Within r2SCAN+rVV10 with HSE06 band edges, Pr at the Cd position (Pr$_{\mathrm{Cd}}$) in hexagonal Br$_3$CdCs is found to have a number of unpaired electrons outside 4f shells in charge state +1 of 0.00, a number of unpaired electrons outside 4f shells in charge state 0 of 1 and a number of unpaired electrons outside 4f shells in charge state -1 of 0.00.
Within r2SCAN with HSE06 band edges, a Ho-site vacancy (V$_{\mathrm{Ho}}$) in fergusonite HoO$_4$Ta [C2/c] is found to have a number of unpaired electrons outside 4f shells in charge state -2 of 1 and a number of unpaired electrons outside 4f shells in charge state -3 of 0.00.
Nd on Zn's site in Zn4P6N12S [I-43m] was studied in r2SCAN with HSE06 band edges, where its number of unpaired electrons outside 4f shells in charge state +1 equals 0.00, its number of unpaired electrons outside 4f shells in charge state 0 equals 1, its number of unpaired electrons outside 4f shells in charge state -1 equals 2, its number of unpaired electrons outside 4f shells in charge state -2 equals 1 and its number of unpaired electrons outside 4f shells in charge state -3 equals 0.00.
Substitutional Tm on the Sn site in orthorhombic SnGeO4 [Cmmm] was studied in r2SCAN with HSE06 band edges (remark: further charges may be stable), where its number of unpaired electrons outside 4f shells in charge state 0 equals 1 and its number of unpaired electrons outside 4f shells in charge state -1 equals 0.00.